DFT results

r2SCAN+rVV10 predicts that a cubic SrCl2 (111)/cubic CdS (111)A junction has a work of separation per unit area of 0.442 J/m^2, a shortest interatomic distance across the interface of 2.56 Å and a dipole potential step across the interface of -0.0130 eV.
r²SCAN predicts that GaLiS2 (space group I-42d, tetragonal) has a ρ of 2.93 g/cm³ and an atomisation energy per atom of 3.77 eV per atom. Experiment gives GaLiS2 (Pna21) a density of 2.94 g/cm³ (calculated X-ray density).
r²SCAN gives ZnOsHf2 (space group Fm-3m, cubic) a ΔE_f of -0.4 eV per atom.
r2SCAN+rVV10 gives a perovskite CaSnO3 (100)/cubic SiGe (110) junction a work of separation per unit area of 2.51 J/m^2, a shortest interatomic distance across the interface of 1.64 Å and a dipole potential step across the interface of -0.356 eV.
r2SCAN+rVV10 with HSE06 band edges gives cubic SrF2 (111)/tetragonal PtS (101), fit 2 a valence band offset E_v(SrF2) − E_v(PtS) of -4.42 eV and a conduction band offset E_c(SrF2) − E_c(PtS) of 3.08 eV.
r2SCAN+rVV10 gives a cubic Co2MnSi (110)/orthorhombic LaGaO3 (100) junction a shortest interatomic distance across the interface of 1.89 Å and a dipole potential step across the interface of 0.995 eV.
r2SCAN+rVV10 predicts that Fm-3m KCl(100) on I4/mmm Ca4P2O(001) has a work of separation per unit area of 0.794 J/m^2, a shortest interatomic distance across the interface of 2.80 Å and a dipole potential step across the interface of -0.976 eV.
HSE06 with spin–orbit coupling gives the CdSe/ZnMgTe (37.5% Zn) heterojunction (substrate: ZnTe(001)) a conduction band offset E_c(Zn0.375Mg0.625Te) − E_c(CdSe) of 1.64 eV, a valence band offset E_v(CdSe) − E_v(Zn0.375Mg0.625Te) of -0.490 eV, a calculated energy gap of CdSe of 1.38 eV and a calculated energy gap of Zn0.375Mg0.625Te of 2.53 eV.
r²SCAN gives SnTi6N3 (space group P6_3/mmc, hexagonal) a ρ of 5.68 g/cm³, a decomposition energy ΔE_d (compound minus competing phases) of 56 meV/atom, an atomisation energy per atom of 5.89 eV per atom and a DOS(E_F) of 0.72 per eV per atom.
r2SCAN+rVV10 predicts that Fe (110) bonded to KTaO3 (110) (remark: this method failed a lab check: a work of adhesion's change between two substrates) has an interface separation energy of 1.56 J/m^2, an effective work of adhesion min(W_sep, 2γ_metal) of 1.56 J/m^2 and a wetting angle of 117 °.
r2SCAN+rVV10 predicts that a cubic KBr (110)/half-Heusler YPtSb (110) junction, fit 2 has a work of separation per unit area of 0.895 J/m^2, a shortest interatomic distance across the interface of 3.15 Å and a dipole potential step across the interface of -1.64 eV.
r2SCAN+rVV10 with HSE06 band edges predicts that cubic Bi4Si3O12 (100)/orthorhombic AlInN2 (010) [wurtzite (10-10)] has a valence band offset E_v(Bi4Si3O12) − E_v(AlInN2) of -0.732 eV and a conduction band offset E_c(Bi4Si3O12) − E_c(AlInN2) of 1.59 eV.
r²SCAN gives CoSi2 on CdTe(001) an interface energy of 1.38 J/m^2.
r²SCAN predicts that AuPt on amorphous HfO2 (remark: a learned potential made the glass) has an electrode work function (WF) after interface cleavage of 5.29 eV and a W_sep (unrelaxed) of 1.14 J/m^2.
r2SCAN+rVV10 with HSE06 band edges predicts that orthorhombic Nb2B3 (010) on rhombohedral Ga2O3 (01-12) (remark: this method failed a lab check: a barrier's change between two metals on one substrate) has a Schottky barrier to the conduction band of 0.804 eV and a Schottky barrier to the valence band of 3.83 eV.
r2SCAN+rVV10 gives a hexagonal WC (10-10)/cuprite Cu2O (110) junction (remark: this method failed a lab check: work of separation) a work of separation per unit area of 1.96 J/m^2.